Computed values

InNi6Ta (space group P4/mmm, No. 123), neutral V_{Ni} (next to 4 In and 8 Ni), 32 atoms per supercell, pure elements as reference; DFT (PBEsol); defect formation energy: 1.00 eV
AgAl4Ca2Ga3 (space group P-4m2, No. 115), neutral Al_{i}, 30 atoms per supercell, pure elements as reference; DFT (LDA) (remark: doubtful: it includes the strain energy of another functional's geometry); defect formation energy: 1.48 eV
Hg3S2Se (space group Cm, No. 8), neutral V_{Hg} (next to 3 S and 1 Se), 36 atoms per supercell, pure elements as reference; vdW-DF3-opt2 (remark: doubtful: it includes the strain energy of another functional's geometry); defect formation energy: 1.96 eV
Sc3IrO7 (space group C2221), neutral Sc-on-Ir antisite, 44-atom cell, from the pure elements; MACE-MPA-0 (machine-learned potential) (remark: not the ground state); defect formation energy: -5.93 eV
Co2AlGe (space group P4/mmm), neutral Al-on-Co antisite, 32-atom cell, from the pure elements; SevenNet-0 (machine-learned potential) (remark: doubtful: it relaxed to a cell whose proportions differ from the given one's by over 8%); defect formation energy: 1.77 eV
MgMnPd14 (space group P4/mmm, No. 123), neutral V_{Pd} (site 4 of 5), 32 atoms per supercell, pure elements as reference; r2SCAN+rVV10; defect formation energy: 1.52 eV
Ti3Rh2In3 (space group P-62m), neutral Ti-on-In antisite, 24-atom cell, from the pure elements; DFT (PBEsol); defect formation energy: 0.78 eV
Te3Ti2 (space group R-3, No. 148), neutral Te_{Ti} (7-fold site), in the tellurium-rich limit, using a cell of 30 atoms; DFT (PBEsol); defect formation energy: 2.07 eV
Au4Ag (space group I4/mmm), neutral Ag-on-Au antisite (next to 4 Ag and 8 Au), 25-atom cell, Ag-rich; DFT (LDA) (remark: doubtful: it includes the strain energy of another functional's geometry); defect formation energy: -0.03 eV
Cu6NbTe8W (space group P-4m2, No. 115), neutral Te_{Cu} (site 2 of 3), 32 atoms per supercell, pure elements as reference; BEEF-vdW (remark: doubtful: it includes the strain energy of another functional's geometry); defect formation energy: 2.40 eV
ordered HfS1.25Te0.75 (space group Pm, No. 6), neutral V_{Hf} (site 4 of 4), 24 atoms per supercell, pure elements as reference; HSE06+D3(BJ) (remark: doubtful: it includes the strain energy of another functional's geometry); defect formation energy: 5.45 eV
ordered Sn0.5Ge2.5C (space group P1, No. 1), neutral Ge_{C} (next to 4 Ge), 32 atoms per supercell, pure elements as reference; DFT (PBEsol); defect formation energy: -1.41 eV
Sr3Ta2O8 (space group R-3m), neutral O vacancy (2-fold site), 52-atom cell, from the pure elements; GAM (remark: doubtful: it includes the strain energy of another functional's geometry); defect formation energy: 5.34 eV
GaAlBN3 (space group Cmc21), neutral B interstitial, 24-atom cell, from the pure elements; hybrid DFT (HSE06) (remark: doubtful: it includes the strain energy of another functional's geometry); defect formation energy: 4.70 eV
BaCuP2O7 (space group P-1), neutral O vacancy (site 4 of 7), 44-atom cell, from the pure elements; SevenNet-l3i5 (machine-learned potential); defect formation energy: 3.96 eV
Sc6Al2CO (space group Fm-3m), neutral Sc vacancy, 30-atom cell, from the pure elements; DFT (PBEsol); defect formation energy: 2.99 eV